DFT results

- hexafluoroacetylacetone (enol) adsorbed on Ir(111), with a quarter layer of O in fcc hollows (2×2), molecular adsorption, coverage 0.98 nm⁻²: vdW-DF2 (remark: a bond of the surface opens) min. d(C–O), adsorbate C to surface O 1.34 Å
- CF adsorbed on hydroxylated α-Al2O3(0001), with 15.3 bridging OH per nm², coverage 0.73 per nm², intact: r2SCAN+rVV10 min. d(C–O), adsorbate C to surface O 1.55 Å, largest change in C-F bond length on adsorption 0.111 Å
- hexafluorobutadiene adsorbed on bare Cu2O(111), coverage 0.81 per nm², intact: r2SCAN+rVV10 (remark: the surface is metastable, as it has a lower form; a bond of the surface opens) min. d(C–O), adsorbate C to surface O 1.31 Å, largest change in C–C bond distance upon adsorption 0.182 Å, largest change in C-F bond length on adsorption 0.094 Å
- CF2 adsorbed on GaN(0001) with OH on 3/4 of the top Ga atoms and H2O on the remaining 1/4, molecular adsorption, coverage 0.95 nm⁻²: r2SCAN+rVV10 (remark: the slab has an unscreened polarization field; the surface is metastable, as it has a lower form; at best metastable, as a reacted form is lower in r2SCAN+rVV10) min. d(C–O), adsorbate C to surface O 1.47 Å, d_min(H···F) for O-H···F hydrogen bonds donated by the surface 1.89 Å, largest change in C-F bond length on adsorption 0.107 Å
- 3-hexyne adsorbed on bare RuO2(110), coverage 0.85 per nm², intact: r2SCAN+rVV10 (remark: the slab's magnetism is unchecked; the slab's magnetism is probably much exaggerated) min. d(C–O), adsorbate C to surface O 1.36 Å, largest change in C–C bond distance upon adsorption 0.178 Å